Computed values

GeSiO4 [P-42_1m] (+2.4% biaxial strain in the (100) plane, other dimensions held) was studied in PBEsol (remark: doubtful), where its energy relative to the unstrained cell equals 19.54 meV/atom.

La2Ag4PbGa [R-3m] (+3.6% shear strain between [1-100] and [0001]) was studied in PET-OMat-S (machine-learned potential), where its energy relative to the unstrained cell equals 0.275 meV/atom and its shear stress equals 0.169 GPa.

Within PET-MAD-S 1.6 (machine-learned potential), HfZr2NbO8 [Pmm2] (+1.5% uniaxial strain along [100]) is found to have an energy relative to the unstrained cell of 2.089 meV/atom and a uniaxial stress, positive in tension of 3.966 GPa.

Within PET-MAD-S 1.6 (machine-learned potential), GeSi5N8 [I-4] (+0.75% biaxial strain in the (100) plane) is found to have an energy relative to the unstrained cell of 1.217 meV/atom and a mean in-plane stress, positive in tension of 2.680 GPa.

MgZnSn2O6 [R3] (+3% biaxial strain in the (11-20) plane) was studied in SevenNet-0 (machine-learned potential), where its energy relative to the unstrained cell equals 13.41 meV/atom and its mean in-plane stress, positive in tension equals 5.716 GPa.

Within rev-vdW-DF2, O3-NaScO2 (+1.5% biaxial strain in the (0001) plane) is found to have an energy relative to the unstrained cell of 5.119 meV/atom and a mean in-plane stress, positive in tension of 4.576 GPa.

CdTiN2 [R-3m] (+1.6% biaxial strain in the (0001) plane) was studied in PBEsol, where its energy relative to the unstrained cell equals 7.150 meV/atom and its mean in-plane stress, positive in tension equals 6.386 GPa.

SrPbTi2O6 [P4/mmm] (-1% uniaxial strain along [001]) was studied in PBE, where its energy relative to the unstrained cell equals 0.984 meV/atom and its uniaxial stress, positive in tension equals -2.491 GPa.

VPd3Ni2SiGe2 [Pm] (-1.2% biaxial strain in the (001) plane) was studied in SevenNet-0 (machine-learned potential) (remark: doubtful: it relaxed to a cell whose proportions differ from the given one's by over 8%), where its energy relative to the unstrained cell equals 1.862 meV/atom and its mean in-plane stress, positive in tension equals -1.852 GPa.

Within PBEsol, ZrO2 [Pca2_1] (-1% biaxial strain in the (001) plane) is found to have an energy relative to the unstrained cell of 3.455 meV/atom and a mean in-plane stress, positive in tension of -4.634 GPa.

WMoS2Se2 [P-6m2] (-1.5% biaxial strain in the (0001) plane) was studied in PET-OMAD-S+D3(BJ) (machine-learned potential), where its energy relative to the unstrained cell equals 6.946 meV/atom and its mean in-plane stress, positive in tension equals -4.362 GPa.

Within PET-MAD-S 1.6 (machine-learned potential), HfMoCo2Si2 [Pmc2_1] (+1.5% biaxial strain in the (001) plane, other dimensions held) is found to have an energy relative to the unstrained cell of 8.406 meV/atom and a mean in-plane stress, positive in tension of 6.610 GPa.